Simulation summary

According to HSE06, Al5 Co1 Nb1 (space group P4/mmm) has a calculated bandgap energy of 0.00 eV. At the MS1 level, a (001) film of Ti3In (about 10 Å thick ({10-10} on the underlying hexagonal axes), with Ga for the outermost In) shows a calculated bandgap energy of 0.00 eV. At the HSE06@PBE level, a (110)-oriented pyrite-type MgTe2 surface (5.0 Å film) shows a calculated bandgap energy of 1.76 eV. As measured, PtSi (Pnma) has a band gap of 0 eV (B31, a metal, no gap). According to r2SCAN+rVV10, orthorhombic PtSi (space group Pnma) has a calculated bandgap energy of 0.00 eV. At the TM level, NbVAu (space group Cmmm) shows a calculated bandgap energy of 0.00 eV. According to rVV10, a sheet of C3NH5Br (space group P-1) (1 layer) has a calculated bandgap energy of 3.65 eV. At the r2SCAN level, HfZr2NbN4 (space group P4/mmm) shows a calculated bandgap energy of 0.00 eV. According to PBEsol+DMFT, Co1 Ir2 Sc3 (space group Cmmm) has a calculated bandgap energy of 0.00 eV. At the r2SCAN level, a (111)-oriented Cd3 Zr1 surface (space group Pm-3m) (15.0 Å film) shows a calculated bandgap energy of 0.00 eV. At the HSE06 level, C2 Nb2 Ti1 (space group C2/c) shows a calculated bandgap energy of 0.00 eV. At the r2SCAN+D3(BJ) level, a (10-10)-oriented Bi2 P1 Ti6 surface (space group P-62m) (18.8 Å film) shows a calculated bandgap energy of 0.00 eV. According to r2SCAN, a (110)-oriented Ga2 N1 P1 surface (space group Pmc21) (9.1 Å film) has a calculated bandgap energy of 1.71 eV. When bulk Sn (α) is measured, the band gap is 0.0 eV (0 K, direct). At the r2SCAN level, a (110)-oriented Sn surface (space group Pa-3) (6.4 Å film) shows a calculated bandgap energy of 0.00 eV. According to r2SCAN+D3(BJ)+SOC, Ge1 Ti2 (space group P63/mmc) has a calculated bandgap energy of 0.00 eV. According to HSEsol, Ag1 Cd2 In1 Se4 (space group Fmm2) has a calculated bandgap energy of 1.07 eV. In the lab, bulk TaSe2 (phase not stated) shows a band gap of 0 eV (a metal, no gap). At the r2SCAN+D3(BJ) level, a sheet of TaSe2 (space group P-6m2) (4 layers) shows a calculated bandgap energy of 0.00 eV. At the vdW-DF-C09 level, a (010)-oriented film of Ba2 In1 P1 Pb1 (about 10 Å thick (on the ordered crystal's own axes), with Ga for the outermost In) shows a calculated bandgap energy of 0.00 eV. At the HSE06 level, a (0001)-oriented Au1 Bi6 Pd3 Sb2 surface (space group R-3) (4.0 Å film) shows a calculated bandgap energy of 0.00 eV. According to HSE06, Al7 As1 Ga1 Sb7 (space group Pmm2) has a calculated bandgap energy of 1.08 eV. Experimentally, WSi2 (hexagonal, P6222) has a band gap of 0.4 eV (film, from temperature dependence of resistivity, resistivity versus temperature). At the optB88-vdW level, hexagonal WSi2 (space group P6222) (remark: doubtful: the gap is so narrow that the bands may be crossed or inverted) shows a calculated bandgap energy of 0.02 eV. According to AM05, a (10-11)-oriented O3 Sc1 V1 surface (space group R-3) (8.5 Å film) has a calculated bandgap energy of 0.00 eV. According to HSE06, a (10-10)-oriented Co2 Rh7 surface (space group P-31m) (7.9 Å film) (remark: not the ground state) has a calculated bandgap energy of 0.00 eV. At the BEEF-vdW level, the (100) surface of La2ScGe2 (space group P4/mbm) (7.5 Å film) shows a calculated bandgap energy of 0.00 eV. At the HISS level, a (010)-oriented film of Fe2 O7 P1 V1 (about 8 Å thick ({11-20} on the underlying hexagonal axes)) shows a calculated bandgap energy of 2.81 eV. According to HISS, a (001)-oriented Am1 I2 surface (space group P21/c) (11.4 Å film) has a calculated bandgap energy of 2.90 eV. According to HSEsol, a (010)-oriented Cu1 In3 surface (space group P21/m) (15.8 Å film) has a calculated bandgap energy of 0.00 eV. According to LDA, a (11-20) film of SrCuAs (about 8 Å thick (on the ordered crystal's own axes), with Bi for the outermost As) has a calculated bandgap energy of 0.00 eV. At the HISS+SOC level, a (110)-oriented Ag1 Cl6 Fr2 Sc1 surface (space group Fm-3m) (14.7 Å film) shows a calculated bandgap energy of 5.44 eV. At the HISS level, a (11-20)-oriented Au2 Ge1 Sb1 surface (space group R-3m) (5.9 Å film) shows a calculated bandgap energy of 0.00 eV. At the PBEsol level, the (010) surface of Sc3Cu (space group Immm) (7.1 Å film) shows a calculated bandgap energy of 0.00 eV. At the HSE06 level, a (001)-oriented Ag1 Al1 Zr1 surface (space group Cmcm) (10.8 Å film) shows a calculated bandgap energy of 0.00 eV. At the rev-vdW-DF2 level, a freestanding sheet of S4 Sb1 V1 (space group P2/m) (1 layer) shows a calculated bandgap energy of 0.00 eV.